Calculated properties

PBEsol on HSE06 geometries predicts that a Te-for-O substitution in bixbyite indium sesquioxide [Ia-3] (q = +1, S = 1/2, approximately C1 symmetry) (remark: this charge is never the stable one) has a total spin population on the In atoms of 0.17 electrons, a total spin population on the O atoms of 0.56 electrons and a total spin population on the Te atoms of 0.28 electrons.
r2SCAN meta-GGA predicts that a pair made of a Mg-for-Si substitution and a vanadium-for-Si substitution in 4H-silicon carbide (4H polytype, charge 0, Cs symmetry, local vibrational mode: the highest of 3, mostly of atoms other than the defect's Mg, in a phonon gap) has a kinetic energy distribution (KED) fraction for one carbon atom 2.06 Å from the defect's magnesium of 0.41, a fraction of the mode's kinetic energy on a nearby C atom of 0.18, a proportion of the vibrational mode's kinetic energy localised on the magnesium of the defect of 0.06 and a fraction of the mode's kinetic energy on a nearby V atom of 0.02.
HISS gives a regular Si-O bond adjacent to the HfSiO4/Si(001) interface (0.1 Å into the Si from interface 1, the upper (001) face of Si against HfSiO4, total charge 0, reaction: among the atoms of Si-O + H2O, a step that breaks O-H and forms Si-O and O-H) (remark: one path at one site in one model; not checked against measurements) an energy of the initial state with respect to the neutral site plus free H2O of -0.12 eV and a ΔEFS vs. neutral site + H2O(g) of 1.15 eV.
r²SCAN + transition-state theory with r²SCAN vibrations gives orthorhombic nickel monosilicide [Pnma] (stoichiometric composition) (remark: this method missed its lab check on diffusion in compounds; a lower path may exist) an a-axis diffusion activation volume of Ni for net transport, not tracer diffusion of 0.69 atomic volumes.
HSE06 ΔSCF on r²SCAN+rVV10 geometries predicts that an O atom (in a molecule with no bond to the surface; bonded to C; accepting an H bond from O) of intact adsorbed butanal on α-cristobalite SiO2 (101) with a trimethylsiloxy grafting density of 2.4 nm⁻² and a surface OH density of 2.4 nm⁻² (adsorbed at an areal density of 0.61/nm²) (remark: not checked against measurements; one of several forms of this termination; at best metastable, as a reacted form is lower; less sure, as electrons probably drifted into a level that the hole pulls down) has a core-level O 1s binding-energy shift (relative to O bonded to C in gaseous butanal) of -0.72 eV.
rev-vdW-DF2 predicts that the reaction SiHCl3* → SiCl3* + H* on Co/Si-terminated CoSi(100) precovered with 3.4 CH2CHCH2 per nm² (1.17 nm² cell) (remark: this method missed its lab check on clean surfaces' barriers; the layer rearranges into a higher form than its reference, and a lower one may exist; the clean surface's value is doubtful) has a ΔETS relative to the clean surface (gas-phase reference for both) of 0.41 eV.
PBE0-D3(BJ) on r²SCAN+rVV10 geometries predicts that the reaction W-O + H2O → W-OH + H-O of one molecule with one W-O bond in glassy WO3 (representative 1.69 Å W–O bond, attacked W with 5 O neighbours, leaving O with 1 W neighbours) (remark: the same calculation in r2SCAN+rVV10 missed its lab check on reaction energies; a learned potential made the glass; its cells are open ones, with large voids; the search is unsure in glasses with a metal; the attacked bond doesn't fully break) has a product-state energy with the free molecule plus empty glass as the zero of energy (negative = more stable) of 0.04 eV.
PBEsol on r²SCAN geometries predicts that Sb diffusion via vacancies in tetragonal molybdenum disilicide [I4/mmm] (substituting for Si, as a complex with a vacant Si site) (remark: the same calculation in r2SCAN missed its lab check; may not be converged with the cell's size) has a Q at fixed vacancy concentration of 0.07 eV.
r²SCAN ΔSCF on r²SCAN+rVV10 geometries gives a C atom (bonded to 3 H and N; one of 3 alike) of intact adsorbed NMe3 on clean Ge(100)-p(2×2) surface with asymmetric dimers (adsorbed at an areal density of 0.78/nm²) (remark: not checked against measurements) a core-level C 1s binding-energy shift (relative to C bonded to 3 H and N in gaseous NMe3) of -0.31 eV, an initial-state part of the C 1s shift (relative to C bonded to 3 H and N in gaseous NMe3) of 1.69 eV and a final-state (screening) part of the C 1s shift (relative to C bonded to 3 H and N in gaseous NMe3) of -2.00 eV.
ωB97M-V//ωB97X-D3(BJ) predicts that the gas-phase dissociation WO2(OtBu)2⁻ → WO(OtBu)2 + O⁻ (remark: not checked against measurements) has a dissociation energy D_0 of 6.18 eV.
DFT (PBEsol) gives the band of the bend of CH bonded to two C and Ir (the 3rd highest in wavenumber of 6 such; one mode per cell) at the reacting site after the step Pt(MeCp)Me3 → Pt(MeCp)Me2* + Me* on Ir(111) with no preadsorbed species (slab model with a cell area of 1.0 nm²) (remark: not checked against measurements; other bonds also changed, which the equation doesn't show; the product may have lower forms) an absolute IR intensity A per cell (E-field perpendicular to the surface) of 0.1 km/mol.
harmonic transition-state theory on r²SCAN+rVV10//rev-vdW-DF2 predicts that the reaction SiH2I2* → SiHI2* + H* on Si-terminated Mo3Si(110) precovered with 3.7 N(CH3)2 per nm² (1.35 nm² cell) (remark: the same calculation in rev-vdW-DF2 missed its lab check on clean surfaces' barriers; the layer rearranges into a higher form than its reference, and a lower one may exist; the search may have missed a lower arrangement of the layer; any barrier to entering the layer is left out) has a common logarithm of the reaction probability per surface collision from the gas phase at 300 °C, layer blocking not included of 0.0.